Calculated properties

Crystal	Space group	Case	Theory	Remark	Result
L12 Pt3Sn	Pm-3m	Sc substituting for Sn, 1 in 8	PET-OMat-S (machine-learned potential)	-	substitutional energy -2.76 eV
BaV2O6	P21/c	(010) surface, 7.9 Å film	HSE	-	conduction band minimum below the vacuum level 3.46 eV
orthorhombic Ca<sub>2</sub>Ag<sub>5</sub>Zn<sub>5</sub> intermetallic	Pmmm, orthorhombic	calcium-site yttrium (YCa) (next to 10 Ag and 8 Zn), 1/4 substitution	r²SCAN	-	substitutional energy -0.08 eV
ZrRuAl	Cmcm	(100) surface, 4.1 Å film	GGA-PBEsol	-	γ<sub>surf</sub> 2.16 J m-2
KAg3Te2	C2/m	(110) surface, 13.0 Å film	GGA-PBEsol	-	conduction band minimum below the vacuum level 3.47 eV
corundum-type Ti<sub>2</sub>O<sub>3</sub>	-	titanium-site indium (InTi), 1/16 substitution	DFT-LDA	doubtful: it includes the strain energy of another functional's geometry	substitutional energy 4.85 eV
tetragonal uranium nickel phosphide UNi<sub>2</sub>P<sub>2</sub>	I4/mmm, tetragonal	-	DFT-LDA	-	N(E) within ~0.4 eV of E<sub>F</sub> 1.405 states/eV per atom; spin polarization ratio near the Fermi energy 32.93 %; maximum site-projected spin moment 1.159 μ_B
GeS2	Fdd2	Sn substituting for Ge (site 1 of 2), 1 in 12	r²SCAN	doubtful: it relaxed to a cell whose proportions differ from the given one's by over 8%	substitutional energy -0.03 eV
orthorhombic ordered CdSe<sub>0.75</sub>Te<sub>0.25</sub>	Amm2, orthorhombic	neutral selenium interstitial (Se<sub>i</sub>), 32 atoms per supercell, pure elements as reference	HSE	doubtful: it includes the strain energy of another functional's geometry	formation energy E<sub>f</sub> 1.29 eV
hexagonal Ta<sub>2</sub>N	P-31m, trigonal	-	HSE	-	N(E) within ~0.4 eV of E<sub>F</sub> 0.277 states/eV per atom
orthorhombic Rh<sub>3</sub>GeBi<sub>2</sub>	Cmc2<sub>1</sub>, orthorhombic	(100) surface, film 17.4 angstroms in thickness	HSE	-	N(E) within ~0.2 eV of E<sub>F</sub> 0.460 states/eV per atom
tetragonal In<sub>2</sub>AgPSe<sub>2</sub>	I-4m2, tetragonal	(100) surface, film 6.3 angstroms in thickness	MACE-MPA-0 (machine-learned potential)	-	γ<sub>surf</sub> 0.41 J m-2
orthorhombic scandium indium nitride Sc<sub>4</sub>In<sub>3</sub>N<sub>7</sub>	Imm2, orthorhombic	-	mTASK	-	calculated width of the largest electronic gap close to E<sub>F</sub> 2.091 eV; calculated energy gap between occupied and unoccupied states 2.091 eV
orthorhombic hafnium gallium nitride Hf<sub>3</sub>GaN	Cmcm, orthorhombic	neutral interstitial hydrogen atom (H<sub>i</sub>), 30-site supercell	GGA-PBEsol	-	N(E) within ~0.4 eV of E<sub>F</sub> 0.477 states/eV per atom
tetragonal MgNb<sub>2</sub>Rh<sub>3</sub> intermetallic	P4/mmm, tetragonal	(110) surface, film 6.2 angstroms in thickness	GGA-PBEsol	-	γ<sub>surf</sub> 2.22 J m-2
monoclinic CdZn<sub>2</sub>BeSeTe<sub>3</sub>	Cm, monoclinic	-	HSE	-	modulus of rigidity (Hill average) 23.66 GPa; Young's modulus E in the Hill approximation 61.22 GPa; ΔE<sub>mix</sub> vs. Cm BeZn<sub>3</sub>SeTe<sub>3</sub> and Cm BeCd<sub>3</sub>SeTe<sub>3</sub> 10.94 meV atom⁻¹; VRH Poisson's ratio 0.294; polycrystalline longitudinal sound velocity 3.857 km s⁻¹; transverse elastic wave velocity in the polycrystal 2.084 km s⁻¹
cubic perovskite BaMoO3	Pm-3m	-	GGA-PBEsol	-	N(E) within ~0.4 eV of E<sub>F</sub> 0.388 states/eV per atom
Mg3Y3IrPt2	P-62m	-	DFT-LDA	doubtful: it includes the strain energy of another functional's geometry	formation energy per atom -0.84 eV atom⁻¹
trigonal Ba<sub>3</sub>Se<sub>2</sub>Po	P-3m1, trigonal	(10-10) surface, film 12.3 angstroms in thickness	r²SCAN	-	γ<sub>surf</sub> 0.81 J m-2
orthorhombic Y<sub>2</sub>AgCu<sub>4</sub>Ga<sub>3</sub> intermetallic	C222, orthorhombic	gallium-site tin (SnGa) (4-fold site), 1/9 substitution	PET-OMat-S (machine-learned potential)	-	substitutional energy -0.08 eV
tetragonal Ba<sub>2</sub>Zn intermetallic	I4/mmm, tetragonal	(110) surface, film 14.3 angstroms in thickness	r²SCAN+SOC	-	N(E) within ~0.2 eV of E<sub>F</sub> 1.047 states/eV per atom
cubic IrRhIn<sub>2</sub> intermetallic	Fm-3m, cubic	(110) surface, film 6.8 angstroms in thickness	HSE	-	work function φ 4.69 eV
orthorhombic Ca<sub>2</sub>CdBi<sub>2</sub> intermetallic	Cmc2<sub>1</sub>, orthorhombic	-	PBEsol+D3(BJ)	doubtful: it includes the strain energy of another functional's geometry	formation energy per atom -0.67 eV atom⁻¹
rhombohedral YLaSbTe	R3m, rhombohedral	neutral vacancy on the tellurium sublattice (VTe), 28 atoms per supercell, pure elements as reference	GGA-PBEsol	-	formation energy E<sub>f</sub> 3.95 eV